Formula, Symmetry, System, Functional, Remark, Result, lab value
zinc-blende GaN, F-43m, +3% biaxial strain in the (001) plane, DFT-PBEsol, -, frequency of the lowest Γ-point optical mode (negative values denote imaginary frequencies) 503.5 cm-1; average high-frequency dielectric constant 6.224, "unstrained GaN (zinc blende, F-43m): electronic permittivity = 5.35 (single crystal, 300 K)"
monoclinic WZrSe4, Pc, -, GFN1-xTB (tight binding), doubtful: it relaxed to a cell whose proportions differ from the given one's by over 8%, Θ_D (elastic) 235.9 K, -
rhombohedral ordered In0.25Ga0.5Al0.25Sb, R3m, -, DFT-PBEsol, -, bulk modulus B_0 49 GPa, -
rhombohedral TiMnO3, R3c, 8 GPa, HSEsol, -, net magnetic moment μ 0.00 μB/atom, -
hexagonal ReSnS4, P-6m2, -1.5% [1-100] uniaxial strain, PBE+D3(BJ), -, density of electronic states g(E) within roughly 0.2 eV on either side of the Fermi level 0.376 states/eV per atom; E(ε) − E(0) 1.075 meV per atom; longitudinal stress in uniaxial tension (+) or compression (−) -1.458 GPa, -
orthorhombic CdB4Ge, Pmmm, -, MACE-MPA-0 (machine-learned potential), doubtful: it relaxed to a cell whose proportions differ from the given one's by over 8%, mean atomic volume 11.5 Å^3/atom, -
Hf5Zr5Pt6, Amm2, +1.5% biaxial strain in the (001) plane, DFT-r2SCAN, -, mean atomic volume 19.8 Å^3/atom, -
4H-Si, -, -, DFT-PBE, -, computed min. direct gap 1.230 eV, "Si (Fd-3m): smallest direct gap = 3.5 eV (298 K, at zone centre)"